Simulation summary

The (010) surface of orthorhombic barium hydride (BaH2) (space group Pnma) (6.2 Å film) was studied in DFT (PBEsol), where its CBM depth below vacuum equals 0.95 eV.
tetragonal Li2Pd4BiAsO8 (space group P4mm) was studied in PBE0@PBE, where its computed band-gap energy equals 2.47 eV.
Within DFT (PBE), the (111) surface of Ni3Ga (space group Pm-3m) (8.1 Å film) is found to have a workfunction of 4.86 eV.
A neutral Al interstitial in trigonal GaAl2As3 (space group P3m1) (36-atom cell, from the pure elements) was studied in DFT (PBE) (remark: doubtful), where its formation enthalpy equals 2.73 eV.
Substitutional Si on the In site (site 1 of 5) in trigonal In5BN4P2 (space group P3m1) (1 in 15) was studied in DFT-LDA (remark: doubtful: it includes the strain energy of another functional's geometry), where its energy of substitution equals -0.98 eV.
Neutral N on the C site in triclinic TiNbCN (space group P-1) (32-atom cell, from the pure elements) was studied in vdW-DF-C09 (remark: doubtful: it includes the strain energy of another functional's geometry), where its formation enthalpy equals -1.93 eV.
Substitutional Sn on the Ge site in rhombohedral GeSb2S2Te2 (space group R3m) (1 in 4) was studied in PET-OMAD-S (machine-learned potential) (remark: doubtful: it includes the strain energy of another functional's geometry), where its energy of substitution equals -0.28 eV.
Within DFT (PBEsol), substitutional Fe on the Pd site in orthorhombic PdNiSi2 (space group Pmn21) (1 in 8) is found to have a DOS within ~0.4 eV of EF of 0.284 states/eV per atom.
Within DFT (PBEsol), δ′-dititanium nitride(110) surface (7.3 Å film) is found to have a DOS within ~0.2 eV of EF of 0.893 states/eV per atom.
monoclinic ordered Mo0.5W0.5MnCo2P2 (space group Pm) was studied in r2SCAN meta-GGA (remark: doubtful: it includes the strain energy of another functional's geometry), where its enthalpy of formation equals -0.55 eV per atom.
Within DFT (PBE), tetragonal CoNiAl2 (space group P4/mmm) is found to have an enthalpy of formation of -0.61 eV per atom.
Within PBE+D3, the (10-10) surface of AuCuSn2 (space group P-3m1) (14.7 Å film) (remark: doubtful: it includes the strain energy of another functional's geometry) is found to have a specific surface energy of 1.02 J m-2.
A neutral Se vacancy in a sheet of HfSe2 (36-atom cell) was studied in DFT (PBEsol) (remark: doubtful), where its M_tot per cell equals 0.470 μ_B and its largest atomic spin magnetic moment equals 0.028 μ_B.
Within r2SCAN meta-GGA, substitutional Sb on the Si site in hexagonal TiSiC2 (space group P63mc) (25% Sb) is found to have a computed widest band gap in the vicinity of the Fermi level of 0.544 eV and a computed HOMO-LUMO energy gap ΔEHL of 0.000 eV.
Within WC, rhombohedral Ru2N(11-20) surface (space group R-3m) (6.8 Å film) (remark: doubtful: it includes the strain energy of another functional's geometry) is found to have a specific surface energy of 2.29 J m-2.
Within revPBE, the (11-20) surface of wurtzite AlN (space group P63mc) (7.8 Å film) (remark: doubtful: it includes the strain energy of another functional's geometry) is found to have a specific surface energy of 2.14 J m-2.
Zn3InSe3S (space group P4/mmm) was studied in DFT-LDA (remark: doubtful: the cell and its end members may not have kept one structure), where its mixing energy relative to In4Se3S and Zn4Se3S in the Pm-3m structure equals -6.868 meV atom⁻¹.
Within r2SCAN meta-GGA, omega-phase zirconium is found to have a DOS within ~0.4 eV of EF of 0.891 states/eV per atom.
Within DFT (PBE), a neutral interstitial H atom in monoclinic Sc2AlN3 (space group P2/m) (24-atom cell) is found to have a maximum host-atom displacement of 0.416 Å.
Measurements on ZrN (Fm-3m) find a work function of 3.9 eV. cubic zirconium nitride(110) surface (6.4 Å film) was studied in WC, where its workfunction equals 2.89 eV.
Within HSE06 hybrid DFT, substitutional Se on the S site (site 4 of 5) in a sheet of Nb2W2MoS10 (1 in 20) (remark: doubtful: this k-mesh is coarse for a metal) is found to have a workfunction of 5.93 eV.
monoclinic Pb6S5Se (space group C2/m) was studied in DFT (PBE), where its a-axis lattice constant equals 13.49 Å, its length of lattice vector b equals 6.035 Å, its unit-cell parameter c equals 8.537 Å, its density equals 7.465 g/cc, its average nearest-neighbor distance ⟨dNN⟩ equals 2.995 Å and its cell angle beta (conventional cell) equals 108.4 °.
The (110) surface of chalcopyrite CuAlS2 (space group I-42d) (7.6 Å film) was studied in HSEsol, where its ionization potential (IP) equals 6.48 eV.
Within SevenNet-0 (machine-learned potential), neutral Ga on the S site in β-gallium(II) sulfide (32-atom cell, S-rich) (remark: doubtful: it includes the strain energy of another functional's geometry) is found to have a formation enthalpy of 3.45 eV.